DFT results

Compound; Symmetry; Case; Functional; Remark; Result
La3RhO7; Cmcm; -; PBEsol; -; "density of states within about 0.4 eV of the Fermi level 0.409 states/eV per atom; shear modulus (Hill average) 57.52 GPa; Young's modulus (Hill average) 149.2 GPa; highest zone-centre vibration of the computed cell 587.8 cm⁻¹; largest spin moment on one atom 0.882 μB; Poisson's ratio (Hill average) 0.297"
TiNi2Al5; I4/mmm; neutral interstitial helium (He_{i}), pure-element reservoirs, 32-atom supercell; HSE06; doubtful: it includes the strain energy of another functional's geometry; formation energy 5.1 eV
K2WO3S; P-1; phosphorus-on-sulfur substitution (P_{S}), 1 out of 4; PBEsol; -; substitution energy 2.9 eV
Bi2Ge3O9; P63/m; carbon-on-germanium substitution (C_{Ge}), 1 out of 6; PBEsol; -; substitution energy 2.1 eV
Zr2AsN; P4/mmm; (110)-oriented surface, 10.1 Å thick layer; PBEsol; -; surface energy -0.1 J/m2
Mo7Cr; R-3m; neutral molybdenum antisite on the chromium site (Mo_{Cr}), 32-site supercell, μ_Cr at the Cr-rich limit; LDA; doubtful: it includes the strain energy of another functional's geometry; formation energy -0.6 eV
Ni7Au2; P-31m; iron-on-nickel substitution (Fe_{Ni}) (next to 6 Au and 6 Ni), 1 out of 21; HSE06; doubtful: it includes the strain energy of another functional's geometry; substitution energy -0.1 eV
La6AlTe2; P-62m; (10-10) surface, 14.9 Å film; HSE06; -; density of states within about 0.2 eV of the Fermi level 0.945 states/eV per atom
SrScSb; P4/nmm; (100)-oriented surface, 4.5 Å thick layer; MGGAC; -; ionization energy 3.1 eV
SrBiO3; R-3; (11-20)-oriented surface, 12.2 Å thick layer; HSE06; -; calculated band gap 2.2 eV
tetragonal ZrOS; -; neutral zirconium vacancy (V_{Zr}), 24 atoms/cell; MS-B86bl; doubtful: the moment doesn't fit the electron count, so bands are partly filled on this k-mesh; "net spin moment of the cell 0.855 μB; largest spin moment on one atom 0.066 μB"
Ta4Ti3VFe4; P2/m; -; PBEsol+SOC; -; "density of states within about 0.4 eV of the Fermi level 1.048 states/eV per atom; largest spin moment on one atom 1.078 μB; largest orbital moment on one atom, in size 0.044 μB"